With HSEsol, we obtain for ordered Mg0.5Cd0.5Se (P-4m2, No. 115) a net moment of 0.00 μB/atom.
Experimentally, NOF (solid) has a density of 1.719 g/cm³ (solid, below melting point). With r2SCAN+rVV10, we obtain for NOF (P212121) a density of 2.03 g/cm³, an energy above competing phases of -14 meV/atom and a cohesive energy of 3.32 eV/atom.
With DFT-r2SCAN, we obtain for Ag4SbSe5 (I4/m, No. 87) a density of 7.24 g/cm³, an energy above competing phases of 27 meV/atom, a cohesive energy of 2.80 eV/atom and a states at Fermi level of 0.49 per eV per atom.
With DFT-r2SCAN, we obtain for AgTa3O8 (P21/c, No. 14) a volume of 12.5 Å³/atom.